Formula; Space group; Case; Theory; Result
Ge5STe4; Cm; point defect v_Ge^0 (site 2 of 5), 30 atoms per supercell; PBE; "mean outward displacement of first-shell atoms from the defect site 0.299 Å; largest host-atom relaxation distance 0.459 Å"
Ga3SeS2; C2/m; two-dimensional (2D) nanosheet, 2L; r2SCAN+rVV10; ionization potential (IP) 6.02 eV